First-principles data

* orthorhombic FeCo2NiB4 (Amm2, No. 38): PET-OMat-S (machine-learned potential) (remark: without LO-TO splitting) highest-frequency Γ mode without LO–TO splitting 714 cm-1
* In4PAs2Sb (P3m1): DFT (PBEsol) (remark: without LO-TO splitting) highest-frequency Γ mode without LO–TO splitting 298 cm-1
* B2 RuSi: DFT-LDA (remark: without LO-TO splitting) highest-frequency Γ mode without LO–TO splitting 238 cm-1
* hcp Y, uniaxial strain ε = +1.5% along [11-20]: BLYP (remark: without LO-TO splitting) highest-frequency Γ mode without LO–TO splitting 138 cm-1
* orthorhombic HfSnO4 (Cmmm, No. 65), +2.4% (001) biaxial strain, out-of-plane dimension fixed: DFT (PBEsol) (remark: without LO-TO splitting) highest-frequency Γ mode without LO–TO splitting 705 cm-1
* cubic OsGe (P213, No. 198), biaxially strained by +0.8% in the (111) plane: DFT (PBEsol) (remark: without LO-TO splitting) highest-frequency Γ mode without LO–TO splitting 311 cm-1
* monoclinic TaNb3As2N2 (Cm, No. 8): MACE-MPA-0 (machine-learned potential) (remark: doubtful: it relaxed to a cell whose proportions differ from the given one's by over 8%; without LO-TO splitting) highest-frequency Γ mode without LO–TO splitting 405 cm-1
* SnO, nanosheet, both in-plane lattice constants changed by +0.5%: DFT (PBE) (remark: doubtful: the differences between the cells may be largely numerical noise or rounding; without LO-TO splitting) highest-frequency Γ mode without LO–TO splitting 555 cm-1
* Sr2Au3Sb3O8 (R32): SevenNet-0 (machine-learned potential) (remark: without LO-TO splitting) highest-frequency Γ mode without LO–TO splitting 424 cm-1
* trigonal Sc3InAl2N6 (P3m1, No. 156): DFT (PBEsol) (remark: without LO-TO splitting) highest-frequency Γ mode without LO–TO splitting 700 cm-1
* AgCu2Br3 (Cmcm): AM05 (remark: doubtful: it relaxed to a cell whose proportions differ from the given one's by over 8%; without LO-TO splitting) highest-frequency Γ mode without LO–TO splitting 245 cm-1
* trigonal PbHgSe2 (P3m1, No. 156): PET-MAD-S 1.6 (machine-learned potential) (remark: without LO-TO splitting) highest-frequency Γ mode without LO–TO splitting 167 cm-1
* cubic MgAl2 (Fd-3m, No. 227), biaxially strained by +0.75% in the (001) plane: DFT (PBEsol) (remark: without LO-TO splitting) highest-frequency Γ mode without LO–TO splitting 435 cm-1
* hexagonal MoSeTe (P-6m2, No. 187), biaxially strained by -3% in the (0001) plane: rVV10 (remark: without LO-TO splitting) highest-frequency Γ mode without LO–TO splitting 327 cm-1
* MoSe2, sheet, +1% biaxial strain in its plane: CHGNet 0.3.0 (machine-learned potential) (remark: without LO-TO splitting) highest-frequency Γ mode without LO–TO splitting 283 cm-1
* NdFeCoGe2 (I-4m2): SevenNet-l3i5 (machine-learned potential) (remark: without LO-TO splitting) highest-frequency Γ mode without LO–TO splitting 283 cm-1
* tetragonal LaMg4Si3 (P4/mmm, No. 123): PET-OMAD-S (machine-learned potential) (remark: without LO-TO splitting) highest-frequency Γ mode without LO–TO splitting 415 cm-1
* orthorhombic InAl2As2Sb (Imm2, No. 44): PBE+D3(BJ) (remark: without LO-TO splitting) highest-frequency Γ mode without LO–TO splitting 348 cm-1
* trigonal Ga2CS (P3m1, No. 156): DFT (PBEsol) (remark: without LO-TO splitting) highest-frequency Γ mode without LO–TO splitting 638 cm-1
* cubic perovskite YAlO3: DFT (PBE) (remark: without LO-TO splitting) highest-frequency Γ mode without LO–TO splitting 759 cm-1
* tetragonal MoWO5 (I4mm, No. 107): SevenNet-l3i5 (machine-learned potential) (remark: without LO-TO splitting) highest-frequency Γ mode without LO–TO splitting 985 cm-1
* trigonal MgIn2HfO6 (P-3m1, No. 164), uniaxial strain ε = +0.75% along [11-20]: DFT (PBEsol) (remark: without LO-TO splitting) highest-frequency Γ mode without LO–TO splitting 664 cm-1
* RuAl2 (I4/mmm), at 12 GPa: DFT (PBEsol) (remark: without LO-TO splitting) highest-frequency Γ mode without LO–TO splitting 490 cm-1
* tetragonal Y2Sc4GaN7 (I4mm, No. 107): PET-OMAD-S+D3(BJ) (machine-learned potential) (remark: without LO-TO splitting) highest-frequency Γ mode without LO–TO splitting 690 cm-1